| crystal | space group | theory | remark | result | experiment |
|---|---|---|---|---|---|
| CsMnPO3F3 | P21 | r2SCAN+U | - | Neel temperature 8.3 K; mean field temperature 37 K; Curie Weiss temperature 36 K | - |
| Sr2NiRhIn4 | Amm2 | DFT (r2SCAN) | - | mean Bader charge (Sr) 1.33 e; mean Bader charge (Ni) -0.76 e; mean Bader charge (Rh) -1.16 e; mean Bader charge (In) -0.19 e | - |
| SrAgBi2 | P4/nmm | r2SCAN+rVV10 | - | wavelength (dip in reflectance) 510 nm; reflectance (dip in reflectance) 21 % | - |
| BiSe2 | C2/m | r2SCAN+rVV10 | - | bulk over shear modulus 2.04; longitudinal sound speed 2.65 km/s; transverse sound speed 1.44 km/s; mean sound speed 1.61 km/s; Debye temperature 158 K; minimum lattice thermal conductivity 0.34 W/(m K) | - |
| Fe2Ge3O8 | C2/m | r2SCAN+U | - | Neel temperature 12 K; mean field temperature 19 K; Curie Weiss temperature 0.92 K; magnon bandwidth 4.6 meV; fastest magnon speed 0.82 km/s; slowest magnon speed 0.42 km/s | - |
| V2CrFe | P4/mmm | DFT (r2SCAN) | metallic, and in good metals electrons carry most of the heat | bulk over shear modulus 1.27; longitudinal sound speed 6.05 km/s; transverse sound speed 3.75 km/s; mean sound speed 4.14 km/s; Debye temperature 528 K; minimum lattice thermal conductivity 1.4 W/(m K) | - |
| Y3Zn3Ga8 | Immm | DFT (r2SCAN) | - | states at the Fermi level 0.31 per eV per atom | - |
| ThCr2Si2-type TlCo2Se2 | I4/mmm | r2SCAN shifted to the HSE06 gap | - | refractive index at 589 nm (across c) 4.08; refractive index at 589 nm (along c) 3.50 | - |
| Au4In2Bi3 | C2/m | r2SCAN+rVV10 | - | colour CIELAB (L*) 87; colour CIELAB (a*) 0.00; colour CIELAB (b*) 1; colour CIELAB (C*) 2 | - |
| SrAmO4 | Pbcm | DFT (r2SCAN) | - | electrons per atom (filled shells, Am 6d) 1.5; band centre from the valence band top (filled shells, Am 6d) -4.05 eV; electrons per atom (filled shells, Am 5f) 5.8; band centre from the valence band top (filled shells, Am 5f) -2.32 eV; electrons per atom (filled shells, O 2p) 4.6; band centre from the valence band top (filled shells, O 2p) -3.09 eV | - |
| LiCN | Pnma | r2SCAN shifted to the HSE06 gap | - | onset of direct absorption at 1 per μm 7.52 eV; computed onset above band gap 0.21 eV; onset of direct absorption at 10 per μm 7.64 eV; direct absorption at 589 nm 0.00 per μm; efficiency of an ideal solar cell 0.5 μm thick by direct absorption 0.0 % | - |
| Li3InBr6 | C2/c | r2SCAN+rVV10 shifted to the HSE06 gap | - | refractive index at long wavelengths 1.91; electronic permittivity 3.65; refractive index at 589 nm 1.96; birefringence at long wavelengths 0.015; birefringence at 589 nm 0.018; Abbe number 25 | - |
| Zr5Zn4Ga | P4/mmm | DFT (r2SCAN) | - | states at the Fermi level per eV per atom of its element (Zr 4d) 0.81; states at the Fermi level per eV per atom of its element (Zn 3d) 0.010; states at the Fermi level per eV per atom of its element (Ga 4s) 0.042; states at the Fermi level per eV per atom of its element (Ga 4p) 0.15 | - |
| Na3LiHf2Se6 | C2/m | DFT (r2SCAN) | - | energy of formation -1.5 eV/atom | - |
| Zr3SbSe8 | R-3m | r2SCAN+rVV10 | - | absorption of a small sphere in water (400 to 700 nm) 13 μm²/μm³; absorption of a small sphere in water (700 to 1350 nm) 2.3 μm²/μm³ | - |
| FeCo7 | P4/mmm | DFT (r2SCAN) | - | elastic constant (C11) 253 GPa; elastic constant (C12) 189 GPa; elastic constant (C13) 178 GPa; elastic constant (C33) 250 GPa; elastic constant (C44) 139 GPa; elastic constant (C66) 149 GPa | - |
| SrAg2SiSe2S2 | C2 | DFT (r2SCAN) | - | elastic constant (C11) 79.2 GPa; elastic constant (C12) 38.2 GPa; elastic constant (C13) 38.7 GPa; elastic constant (C22) 52.2 GPa; elastic constant (C23) 37.5 GPa; elastic constant (C33) 77.0 GPa | - |
| MoPdAu | I4mm | DFT (r2SCAN) | - | quadrupole coupling size (Pd) 17.3 MHz; highest NQR line (Pd) 5.18 MHz | - |
| K5Ce2(SO4)6·H2O | Cc | hybrid DFT (HSE06) | - | computed least direct gap 0.26 eV | - |
| GeTe2 | Fdd2 | r2SCAN+rVV10 | - | computed least direct gap 0.88 eV; computed band gap with spin-orbit coupling 0.67 eV | GeTe2 (amorphous): optical gap 0.85 eV (film, as-deposited by vacuum evaporation, Tauc plot) |
| MgFeGa4O8 | Cm | r2SCAN+U | - | electrons per atom (filled shells, Fe 3d) 6.2; band centre from the valence band top (filled shells, Fe 3d) -3.25 eV; electrons per atom (filled shells, Ga 4s) 0.5; band centre from the valence band top (filled shells, Ga 4s) -7.87 eV; electrons per atom (filled shells, Ga 4p) 0.7; band centre from the valence band top (filled shells, Ga 4p) -5.86 eV | - |
| Ag2S3 | Fdd2 | r2SCAN+rVV10 | - | density 4.64 g/cm³ | - |
| TbCrO4 | I41/a | r2SCAN+U shifted to the HSE06 gap | - | refractive index at long wavelengths 2.20; electronic permittivity 4.86; refractive index at 589 nm 2.31; birefringence at long wavelengths 0.103; birefringence at 589 nm 0.126; onset of direct absorption at 1 per μm 2.60 eV | - |
| Ti5B2Sb | I4/mcm | DFT (r2SCAN) | - | computed band gap 0.0 eV | - |